Compound & System & Method & Remark & Barrier height measured from the adsorbed state [eV] & E$_{TS}$ − E(separated reactants) [eV] \\
\hline
bare W(110) & reaction EtSH → C2H5S* + H* (by C-H scission; EtSH = ethanethiol), 1.13 nm² cell & optB88-vdW//r2SCAN+rVV10 & r2SCAN+rVV10 missed its lab check on barriers & 0.77 & -0.90 \\